{"formula": "tetragonal GaZnCo2Pt2Hf2", "sg": "#115", "xc": "PBEsol+DMFT", "largest lasting moment of a d shell in the paramagnet [μB]": 0.919, "largest instantaneous moment of a d shell [μB]": 1.564, "mass enhancement of the quasiparticles": 2.798}
{"formula": "orthorhombic Cu3Ge", "case": "uniaxially strained by +2% along [100]", "xc": "r²SCAN", "longest distance from Cu to its first shell of neighbours [Å]": 2.648, "mean transverse strain [%]": -0.647}
{"formula": "cubic MoNbBa2O6", "sg": "#225", "xc": "WC", "remark": "not the ground state", "net moment [μB per atom]": 0.02}
{"formula": "tetragonal SnSc5Te4", "sg": "#87", "xc": "r²SCAN", "energy of formation [eV per atom]": -1.21}
{"formula": "Ba2CdAs2", "sg": "Ibam", "case": "+1.5% shear strain between [001] and [010]", "xc": "HSE", "calculated band gap [eV]": 1.31}
{"formula": "orthorhombic PbSnGe4Si10", "sg": "#38", "case": "(010) in-plane biaxial strain of +0.75%", "xc": "GW (G0W0 from r²SCAN)", "calculated smallest direct gap [eV]": 0.971}
{"formula": "hexagonal Ga2Al2BaO7", "sg": "#176", "xc": "RS-DDH", "calculated band gap [eV]": 7.02}
{"formula": "YMn2C2", "sg": "I4/mmm", "case": "on the lattice of YMn2B2", "xc": "GGA-PBEsol", "net moment [μB per atom]": 0.29}
{"formula": "tetragonal Al3Ni4W", "sg": "#139", "case": "uniaxially strained by +2% along [001]", "xc": "GGA-PBEsol", "density of states within about 0.2 eV of the Fermi level [states/eV per atom]": 0.565, "energy relative to the unstrained cell [meV/atom]": 1.833, "uniaxial stress, positive in tension [GPa]": 2.159}
{"formula": "cubic RuV7", "sg": "#229", "xc": "rMS-RPBEl", "density of states within about 0.2 eV of the Fermi level [states/eV per atom]": 1.408}
{"formula": "triclinic C8H7BrO2", "sg": "#2", "case": "at a pressure of 2 GPa", "xc": "PET-OMat-S+D3(BJ) (machine-learned potential)", "lowest optical phonon at the zone centre (negative if imaginary) [cm⁻¹]": 58.64}
{"formula": "trigonal Ni2Sn3", "sg": "#164", "xc": "GGA-PBEsol", "volume [Å³ per atom]": 18.5}